Computed values

## trigonal AlCNbZr (P-3m1), Sn-on-Al substitution (SnAl), 1 of 8 replaced
DFT-r2SCAN results
ΔE_sub: -0.35 eV

## monoclinic BiCaClO2 (P2_1/m)
DFT-HSE06 results
atomic volume: 20.0 Å³/atom

## triclinic AuB2CuS4 (P1)
PET-OMat-S (machine-learned potential) results
atomic volume: 17.2 Å³/atom

## V7Fe6 (R-3m)
PBEsol+DMFT results
largest long-lived d-shell local moment in the paramagnetic state: 0.468 μ_B
largest instantaneous d-shell moment m_inst: 1.925 μ_B
QP mass enhancement: 1.493